First-principles data

## Mg$_4$ZnSe$_5$ (space group R3m)
r2SCAN+rVV10 results
magnetic moment per atom: 0.00 Bohr magnetons per atom

## (112)-oriented NaBa$_4$Cd$_3$ surface (space group Pmmm)
r2SCAN results
surface formation energy: 0.40 J/m^2